Calculated properties

Q: What does HISS give for Ca3ZnO in Pm-3m, no. 221 (biaxial ε_∥ = +1%, (110) plane)?
A: The density of states within about 0.2 eV of the Fermi energy is 0.408 states/eV per atom, the strain-induced change in total energy is 1.246 meV/atom and the average in-plane stress (σ_xx + σ_yy)/2 (tensile > 0) is 0.968 GPa.

Q: What does hybrid DFT (HSE06) give for BaGa2Se4 in Cccm (+2.25% biaxial strain in the (010) plane)?
A: The calculated bandgap is 2.8 eV.

Q: What does DFT (LDA) give for NiRhF6 in P-3, no. 147?
A: The largest local spin magnetic moment μ_spin is 1.588 μ_B.

Q: What does DFT (PBEsol) give for MgIrCuZn in Pmmm, no. 47?
A: The density of states within about 0.2 eV of the Fermi energy is 0.282 states/eV per atom and the average v_F is 6.894 10⁵ m/s.

Task: estimate the DFT (r2SCAN) result for Na2VS2F in C2/m, no. 12 (remark: doubtful: it includes the strain energy of another functional's geometry).
Answer: formation energy from the elements -1.8 eV per atom

Q: What does MACE-MPA-0 (machine-learned potential) give for Ti4CrN5 in I4/mmm, no. 139 (remark: without LO-TO splitting)?
A: The highest phonon wavenumber at q = 0 (without LO–TO splitting) is 520 cm-1.

Q: What does HSE06@PBE give for Ga2Al4P5As in Cm (+1% biaxial strain in the (001) plane)?
A: The calculated bandgap is 2.1 eV.

Q: What does DFT (r2SCAN) give for CsCrTe2 in R3m, no. 160 (biaxial ε_∥ = +1%, (0001) plane)?
A: The electron effective mass m* is 0.35 m0.

Q: What does rVV10 give for C4H10Se in P21, no. 4?
A: The electron effective mass m* is 0.93 m0.

Q: What does r²SCAN+rVV10 give for face-centered cubic argon (under 6 GPa pressure)?
A: The volume is 24 Å3/atom.

Q: What does TM give for CsSnSbBr6 in P312, no. 149?
A: The volume is 42 Å3/atom.

Task: estimate the DFT (PBEsol) result for CrZnO2 in R-3m.
Answer: density of states within about 0.2 eV of the Fermi energy 0.344 states/eV per atom, average v_F 3.629 10⁵ m/s, spin polarization near the Fermi level 56.85 % and largest local spin magnetic moment μ_spin 2.535 μ_B